[DFT-PBEsol] diffusion of the pair of substitutional Ti and a vacancy on Si sites along the (110) twin boundary in MnP-type NiSi (remark: not checked against measurements): E_seg relative to the same defect in bulk NiSi (negative = bound) = -1.50 eV